Simulation summary

Q: What does rev-vdW-DF2//r²SCAN+rVV10 give for the reaction InCl3(PMe3)2* + 3 H* (on O) → In vacancy holding 3 H + InCl3(PMe3)2(g) at a top In atom (originally bonded to 5 O) on clean bixbyite In₂O₃(111) (1.78 nm² slab cell) (remark: not checked against measurements; a state may be metastable)?
A: The E_des of the etch product is 2.14 eV.

Task: estimate the r²SCAN with HSE06 band edges + a polaron self-interaction correction result for the point defect Hᵢ in rhombohedral LiNbO₃ (No. 161) (remark: a lower state may be missing; a charge may not be stable; such peaks were too low in GaN; not checked against measurements).
Answer: PL band maximum ħω_max for radiative capture of a VBM hole in charge state 0 3.65 eV

Q: What does r²SCAN+rVV10 give for a metal-ferroelectric-metal stack of (001)-oriented P4mm BaTiO₃ and Fe(001) electrodes at zero bias (17 cation planes thick, ending in BaO, bcc Fe strained to fit the film, abrupt single-domain model, planes counted from the interface that the polarization points away from) (remark: not checked against measurements)?
A: The polar cation–anion off-centring along the film normal in cation layer 1 is 0.30 Å, the polar cation–anion off-centring along the film normal in cation layer 2 is 0.11 Å, the polar cation–anion off-centring along the film normal in cation layer 3 is 0.14 Å, the polar cation–anion off-centring along the film normal in cation layer 4 is 0.13 Å, the polar cation–anion off-centring along the film normal in cation layer 5 is 0.11 Å and the polar cation–anion off-centring along the film normal in cation layer 6 is 0.13 Å.

Q: What does rev-vdW-DF2 give for Si₂H₆* dissociation to 2 SiH₃* on the Si termination of NiSi₂(111) (remark: not checked against measurements)?
A: The reaction energy at infinite separation of the adsorbed species is -1.05 eV.

Task: estimate the PBEsol + Landauer transport result for P substituting for Cu at the (211) twin boundary in θ-CuAl2 (solute coverage 2.71 atoms/nm²) (remark: the same calculation in r2SCAN missed its lab check on pure metals' clean boundaries; may include another fault beside the boundary; may not be converged).
Answer: change in specific resistance relative to the clean grain boundary 0.090 fΩ m², RA 0.957 fΩ m², 1 − T̄ (T̄ = mean electron transmission probability) 48.6 % and conductance per area from the Landauer formula 0.5079 ×10¹⁵ S/m²

Task: estimate the DFT (PBEsol) result for cubic rocksalt (B1) Zn₀.₆₇Mg₀.₃₃O with 16.7% beryllium substitution on the cation sublattice (cell and ions relaxed to zero stress, single Zn₂₄Mg₁₆Be₈O₄₈ SQS cell) (remark: the same calculation in r2SCAN+rVV10 missed its lab check).
Answer: energy difference from the wurtzite phase, E − E_wurtzite 149.2 meV per formula unit

Q: What does r2SCAN meta-GGA give for an O vacancy holding one H in amorphous In-Zn oxide (In:Zn = 1:1) (remark: a learned potential made the glass; not checked against measurements; the RPA puts such levels lower in energy; leaves out sites that trap nothing; some of its traps are shallow in r2SCAN, and may ionise in a larger cell)?
A: The transition energy E(+1/-1), standard deviation over sites is 0.34 eV and the site-to-site variation (standard deviation) of the +1/-1 level, after any energetically favorable hop at each charge is 0.23 eV.

Task: estimate the optB88-vdW//rev-vdW-DF2 result for the decomposition of adsorbed cyclo[CH₂CH₂CHCHCH] to adsorbed cyclopentadiene and adsorbed H on Mo(321) (remark: the same calculation in rev-vdW-DF2 missed its lab check).
Answer: forward barrier Ea,fwd, referenced to the adsorbed reactant 0.40 eV

Q: What does HSE06 hybrid DFT give for substitutional Zr on the S site in freestanding 1T-ZrS₂ monolayer (remark: the same atoms are lower as another defect; the spin is unsure; such sites, shapes and spins missed their lab check)?
A: The total magnetic moment (spin only) in charge state +2 is 2 μB and the total magnetic moment (spin only) in charge state 0 is 0.0 μB.

Q: What does rev-vdW-DF2//r²SCAN+rVV10 give for tris(dimethylamino)silane adsorbed on a full inhibitor layer of (dimethylamino)trimethylsilane (bound by SiMe3(NMe2) → SiC5H14N* + ½ H2; 2.0 per nm²), less one molecule per cell, on W (110), bare (in-plane cell area 1.48 nm²) (remark: not checked against measurements)?
A: The energy change on adsorption of the intact molecule (negative if bound) is -1.18 eV.

Q: What does r²SCAN-D4//ωB97X-D3(BJ) give for the gas-phase dissociative electron attachment e⁻ + Hf(OMe)4 → Hf(OMe)3⁻ + OCH3 (remark: not checked against measurements)?
A: The thermodynamic threshold energy at 0 K is 4.63 eV.

Q: What does r²SCAN with spin–orbit coupling give for cubic Rb₂SbBr₆ (No. 225) (at the r2SCAN equilibrium geometry) (remark: without dispersion, so weakly bound layers or chains may lie too far apart)?
A: The mean Fermi velocity vF is 2.64 ×10⁵ m/s.

Q: What does r²SCAN with spin–orbit coupling + Boltzmann transport with a constant mean free path give for Heusler Ni₂NbSn (at the r2SCAN equilibrium geometry) (remark: not checked against measurements; the lattice has imaginary phonons at 295 K in one or more functionals)?
A: The Δρ⊥/ρ0 (orbital, averaged over three axes, Bλ = 100 T·nm) is 0.27 %, the Δρ⊥/ρ0 (orbital, averaged over three axes, Bλ = 1000 T·nm) is 10 %, the orbital contribution to the longitudinal magnetoresistance at Bλ = 100 T nm, averaged over x, y and z is 0.25 % and the orbital contribution to the longitudinal magnetoresistance at Bλ = 1000 T nm, averaged over x, y and z is 10 %.

Task: estimate the transition-state theory on optB88-vdW//r²SCAN+rVV10 result for the reaction HfCp2Cl2 → Hf(C5H5)2Cl* + Cl* (HfCp2Cl2 = dichlorobis(cyclopentadienyl)hafnium) on Cu2O(100) with 5.6 bridging OH per nm² (a model of copper's native oxide) (1.43 nm² cell, gas at 10 Pa) (remark: r2SCAN+rVV10 missed its lab check on sticking probabilities; with estimated vibrations).
Answer: log10 of the first-order rate constant for reaction of the adsorbed species, in s⁻¹, at 250 °C 10.3

Q: What does rev-vdW-DF2 give for the reaction Al(CH3)3(g) + CoCl2(g) → CoAl(s) + 1/2 C2H6(g) + 2 CH3Cl(g) (remark: this method missed its lab check, putting depositions too far uphill)?
A: The reaction energy (electronic) is -2.67 eV, the Gibbs reaction energy at 200 °C, all gases at 1 bar each is -2.33 eV, the Gibbs reaction energy at 300 °C, all gases at 1 bar each is -2.28 eV and the Gibbs reaction energy at 400 °C, all gases at 1 bar each is -2.22 eV.

Q: What does r2SCAN meta-GGA give for Si dangling bond with two Si and one O back bonds near the Si(001)/SiO₂ interface (1.2 Å into the Si from interface 1, total charge +1, reaction: Si-H → H in one of that atom's back bonds) (remark: one path at one site in one model; only H's modes are counted; the same calculation in HSE06 missed its lab check)?
A: The zero-point energy of the transition state minus that of the reactant state, with hydrogen is -0.065 eV, the zero-point energy of the transition state minus that of the reactant state, with deuterium is -0.046 eV, the zero-point energy correction to the reverse barrier for hydrogen is -0.042 eV, the ZPE(transition state) − ZPE(final state) for deuterium is -0.030 eV, the ZPE correction to the reaction energy (H) is -0.023 eV and the ZPE correction to the reaction energy (D) is -0.016 eV.